Compound & Space group & Method & Calculated band-gap energy [eV] \\
\hline
Au$_{4}$B$_{4}$SSe$_{6}$Te & P1 & PBEsol & 0.2 \\